{"compound": "MgZnAl2Sb2Te2", "space_group": "P21, monoclinic", "method": "the Wannier-Mott model (on r2SCAN's masses and permittivity)", "remark": "by the Wannier-Mott model", "theoretical exciton binding energy included in the optical gap [eV]": 0.02}